clean Ru(0001), bis(ethylcyclopentadienyl)ruthenium adsorbed on a full inhibitor layer of (tert-butyl)(dimethylamino)dimethylsilane (bound by SiMe2(tBu)(NMe2) → SiC8H20N* + ½ H2; 1.9 per nm²), 1.57 nm² supercell by r2SCAN+rVV10 => interatomic distance of the closest molecule–inhibitor hydrogen–hydrogen pair 2.04 Å, z(Ru, precursor) − z(top heavy atom, undisturbed layer) 1.0 Å, Bader charge of the adsorbate 0.00 e
amorphous SiO2 surface with an OH density of 4.1 nm⁻², bis(ethylcyclopentadienyl)ruthenium adsorbed on a full inhibitor layer of (dimethylamino)dimethyl(octyl)silane (bound by SiMe2(nOct)(NMe2) + H* → SiC10H23* + C2H7N; 2.8 per nm²), 1.45 nm² supercell by r2SCAN+rVV10 (remark: one patch of a glass that a learned potential made; the slab has a lower form) => interatomic distance of the closest molecule–inhibitor hydrogen–hydrogen pair 2.23 Å, z(Ru, precursor) − z(top heavy atom, undisturbed layer) -2.4 Å, Bader charge of the adsorbate 0.00 e
clean W(110), bis(tert-butylimido)bis(dimethylamido)molybdenum adsorbed on a full inhibitor layer of butanethiol (bound by BuSH → C4H9S* + ½ H2; 6.1 per nm²), 1.48 nm² supercell by r2SCAN+rVV10 => interatomic distance of the closest molecule–inhibitor hydrogen–hydrogen pair 2.33 Å, z(Mo, precursor) − z(top heavy atom, undisturbed layer) 4.6 Å, Bader charge of the adsorbate 0.01 e
amorphous HfO2 surface with an OH density of 6.7 nm⁻², tetrakis(ethylmethylamido)hafnium adsorbed on a full inhibitor layer of ethanol (bound by EtOH + OH* → C2H5O* + H2O; 5.9 per nm²), less one molecule per cell,, 1.19 nm² supercell by r2SCAN+rVV10 (remark: crowded by its periodic images; one patch of a glass that a learned potential made) => interatomic distance of the closest molecule–inhibitor hydrogen–hydrogen pair 2.18 Å, z(Hf, precursor) − z(top heavy atom, undisturbed layer) 1.1 Å, Bader charge of the adsorbate 0.01 e
bare TiN(100) surface, (cyclopentadienyl)tris(dimethylamido)zirconium adsorbed on a full inhibitor layer of aniline (bound by aniline → C6H6N* + ½ H2; 4.5 per nm²), less one molecule per cell,, 1.78 nm² supercell by r2SCAN+rVV10 => interatomic distance of the closest molecule–inhibitor hydrogen–hydrogen pair 2.18 Å, z(Zr, precursor) − z(top heavy atom, undisturbed layer) 2.8 Å, Bader charge of the adsorbate -0.01 e
clean Cu(111), (1-ethyl-1,4-cyclohexadiene)(ethylbenzene)ruthenium adsorbed on a full inhibitor layer of butanethiol (bound by BuSH → C4H9S* + ½ H2; 6.1 per nm²), 1.48 nm² supercell by r2SCAN+rVV10 => interatomic distance of the closest molecule–inhibitor hydrogen–hydrogen pair 2.22 Å, z(Ru, precursor) − z(top heavy atom, undisturbed layer) 4.2 Å, Bader charge of the adsorbate 0.00 e